Simulation summary

formula	symmetry	case	method	result
In₆GaP₄As₃	R3m, no. 160	-	DFT-PBEsol	average volume per atom 26 Å³ per atom
InP	I4/m	at 0.5 GPa	DFT-PBEsol	lowest zone-centre optic mode frequency (negative when imaginary) 41.46 cm-1